Q: What does r2SCAN+rVV10 give for a top Ga atom (originally bonded to 3 O) carrying 3 Cl and 1 PMe3 (the surface has 3 H on its O atoms) on pristine β-Ga2O3(010) (A = 1.37 nm² per surface cell) (remark: a state may be metastable; the surface is metastable, as it has a lower form)?
A: The Bader charge of the Ga atom is 1.70 e, the total Bader charge of the ligands is -1.56 e, the outward displacement of the Ga atom is 1.87 Å, the length of the Ga atom's shortest bond to the surface is 1.84 Å and the number of the Ga atom's remaining bonds to the surface is 2.